Simulation summary

| Formula | Case | Functional | Remark | ¹⁷O quadrupolar coupling constant C_Q [MHz] | Electric-field-gradient (EFG) asymmetry η |
|---|---|---|---|---|---|
| a-InGaZnO4 (low density, 5.24 g/cc) | O atom (bonded to 1 In and 3 Ga; to 3 Ga without the defect; 2.66 Å from the defect) at interstitial H (charge -1; as H on metal; nearest metals Ga at 1.5 Å, Zn at 2.7 Å, Ga at 2.8 Å, Ga at 3.0 Å and In at 3.0 Å) | r²SCAN | such values missed their lab check; a learned potential made the glass; usually not the lowest form at this charge | 2.74 | 0.33 |